First-principles data

At the r²SCAN+rVV10 level, the (211) Th₂Ge surface [I4/mcm, No. 140] shows a surface energy of 1.53 J/m². At the r²SCAN level, the (10-2) ZrGe₁₁N₁₆ surface [Pm, No. 6] (remark: may be polar) shows a surface energy of 1.53 J/m². According to r²SCAN, the (0001) PbSn(BO₃)₂ surface [R-3, No. 148] (remark: may be polar) has a surface energy of 1.79 J/m². At the r²SCAN level, the (120) surface of Bi2WO6 [Aea2] (remark: perhaps lowered by a distortion) shows a surface energy of 0.68 J/m². According to r²SCAN+rVV10, the (010) RuSbS surface [P2₁/c, No. 14] has a surface energy of 1.37 J/m². According to r²SCAN, the (11-1) Ca₂Pd₂Sb surface [C2/c, No. 15] has a surface energy of 0.90 J/m². At the r²SCAN+rVV10 level, the (311) cubic double perovskite Ba₂YBiO₆ surface shows a surface energy of 1.33 J/m². At the r²SCAN level, the (101) Nb₄GaB surface [Cmcm, No. 63] shows a surface energy of 2.29 J/m². At the r²SCAN+rVV10 level, the (110) Ac₃AlSe₆ surface [Cmc2₁, No. 36] shows a surface energy of 0.62 J/m². At the r²SCAN+rVV10 level, the (001) SrLaPt surface [Pmmn, No. 59] shows a surface energy of 0.35 J/m². According to r²SCAN, the (121) SmLuO₃ surface [Pnma, No. 62] has a surface energy of 1.32 J/m². At the r²SCAN level, the (01-12) surface of Sr3WO6 [R-3] shows a surface energy of 0.94 J/m². According to r²SCAN, the (112) Sr₃SnCl₈ surface [I4/mmm, No. 139] has a surface energy of 0.21 J/m². According to r²SCAN, the (11-23) surface of Zr2PtAl3 [R-3m] has a surface energy of 1.92 J/m². According to r²SCAN+rVV10, the (21-30) hexagonal potassium bismuthide surface [P6₃/mmc, No. 194] has a surface energy of 0.32 J/m². According to r²SCAN, the (102) Ga₂SiS surface [I-42d, No. 122] has a surface energy of 0.82 J/m². At the r²SCAN level, the (101) surface of Pd4PbSb3 [Imm2] shows a surface energy of 0.80 J/m². According to r²SCAN, the (100) Zr₄NbGa₃ surface [I4/mcm, No. 140] has a surface energy of 1.95 J/m². According to GGA-PBEsol, the (120) Hf₄NiGe₄ surface [Pnma, No. 62] (no spin) has a surface energy of 1.74 J/m². At the r²SCAN level, the (21-31) In₇Te₁₀ surface [R32, No. 155] (remark: perhaps lowered by a distortion) shows a surface energy of 0.32 J/m². At the r²SCAN level, the (111) β′-gadolinium molybdate surface shows a surface energy of 0.54 J/m². At the r²SCAN level, the (011) TaMnSi surface [P-62m, No. 189] shows a surface energy of 2.65 J/m². According to r²SCAN+rVV10, the (111) Li₂MgGe surface [F-43m, No. 216] (remark: may be polar) has a surface energy of 0.80 J/m². According to r²SCAN, the (10-14) skutterudite Rh₂Ge₃S₃ surface has a surface energy of 1.13 J/m². According to r²SCAN+U, the (110) rutile tin dioxide surface has a surface energy of 1.35 J/m². At the r²SCAN level, the (110) surface of V6CoNi [Pm-3] (no spin) shows a surface energy of 3.39 J/m². At the r²SCAN+rVV10 level, the (101) BaSm₂Se₄ surface [Pnma, No. 62] shows a surface energy of 0.75 J/m². At the r²SCAN+rVV10 level, the (101) ScSe₃ surface [P2₁/m, No. 11] shows a surface energy of 0.36 J/m². According to r²SCAN+rVV10, the (110) Ga₃Ru(NO₂)₄(NO₃)₁₆ surface [C2, No. 5] (remark: may be polar) has a surface energy of 0.27 J/m². At the r²SCAN level, the (112) ordered Cd₀.₁₂₅Zn₀.₈₇₅SnAs₂ surface [I-4, No. 82] shows a surface energy of 0.71 J/m². At the r²SCAN level, the (015) Zr₃Cu₄Si₄ surface [Immm, No. 71] shows a surface energy of 1.77 J/m². At the r²SCAN level, the (110) Fe₇Au surface [Im-3m, No. 229] shows a surface energy of 2.05 J/m².